Computed values

crystal & case & method & remark & result \\
\hline
gaseous In(vinyl)2 & name: divinylindium & binary-encounter-Bethe (BEB) theory on G0W0 levels//ωB97X-D3(BJ) & not checked against measurements & total EI cross section (8 eV) 0.132 Å²; total EI cross section (10 eV) 0.556 Å²; total EI cross section (12 eV) 1.68 Å²; total EI cross section (15 eV) 3.59 Å²; total EI cross section (20 eV) 6.86 Å²; total EI cross section (30 eV) 11.4 Å² \\
gaseous AlMe(OH) & name: hydroxo(methyl)aluminium & binary-encounter-Bethe (BEB) theory on G0W0 levels//ωB97X-D3(BJ) & not checked against measurements & total EI cross section (8 eV) 0.0463 Å²; total EI cross section (10 eV) 0.386 Å²; total EI cross section (12 eV) 0.741 Å²; total EI cross section (15 eV) 1.80 Å²; total EI cross section (20 eV) 3.80 Å²; total EI cross section (30 eV) 6.40 Å² \\
gaseous Mo(CO)(N2) & name: carbonyl(dinitrogen)molybdenum & binary-encounter-Bethe (BEB) theory on G0W0 levels//ωB97X-D3(BJ) & not checked against measurements; a ground state's spin is unsure & total EI cross section (8 eV) 0.520 Å²; total EI cross section (10 eV) 1.86 Å²; total EI cross section (12 eV) 3.05 Å²; total EI cross section (15 eV) 4.50 Å²; total EI cross section (20 eV) 7.02 Å²; total EI cross section (30 eV) 10.5 Å² \\
gaseous ScMe & name: methylscandium & binary-encounter-Bethe (BEB) theory on Hartree-Fock orbitals with an ωB97M-V threshold & not checked against measurements; its ionization threshold is unsure; spin-contaminated & total EI cross section (8 eV) 1.08 Å²; total EI cross section (10 eV) 2.08 Å²; total EI cross section (12 eV) 3.06 Å²; total EI cross section (15 eV) 4.30 Å² \\
gaseous Zn(EtCp)2 & name: bis(ethylcyclopentadienyl)zinc & binary-encounter-Bethe (BEB) theory on G0W0 levels//ωB97X-D3(BJ) & not checked against measurements & total EI cross section (8 eV) 0.109 Å²; total EI cross section (10 eV) 1.41 Å²; total EI cross section (12 eV) 2.96 Å²; total EI cross section (15 eV) 7.14 Å²; total EI cross section (20 eV) 15.2 Å²; total EI cross section (30 eV) 26.9 Å² \\
gaseous Mg(NH2) & name: amidomagnesium & binary-encounter-Bethe (BEB) theory on G0W0 levels//ωB97X-D3(BJ) & not checked against measurements & total EI cross section (8 eV) 0.193 Å²; total EI cross section (10 eV) 0.991 Å²; total EI cross section (12 eV) 1.77 Å²; total EI cross section (15 eV) 2.88 Å²; total EI cross section (20 eV) 4.36 Å²; total EI cross section (30 eV) 5.90 Å² \\
gaseous Hf(OiPr) & name: isopropoxohafnium & binary-encounter-Bethe (BEB) theory on G0W0 levels//ωB97X-D3(BJ) & not checked against measurements & total EI cross section (8 eV) 1.32 Å²; total EI cross section (10 eV) 2.82 Å²; total EI cross section (12 eV) 4.14 Å²; total EI cross section (15 eV) 6.17 Å²; total EI cross section (20 eV) 9.66 Å²; total EI cross section (30 eV) 14.0 Å² \\
gaseous Hacnac & name: 4-methylamino-3-penten-2-one & binary-encounter-Bethe (BEB) theory on G0W0 levels//ωB97X-D3(BJ) & not checked against measurements & total EI cross section (8 eV) 0.00603 Å²; total EI cross section (10 eV) 0.498 Å²; total EI cross section (12 eV) 1.16 Å²; total EI cross section (15 eV) 2.73 Å²; total EI cross section (20 eV) 6.94 Å²; total EI cross section (30 eV) 13.3 Å² \\